La3Al2I4 [P3m1] by DFT (r2SCAN) (remark: the magnetic order is undecided) => net magnetic moment μ 0.2 μB/atom
MgN2Zr [No. 141] by DFT (r2SCAN) => net magnetic moment μ 0.0 μB/atom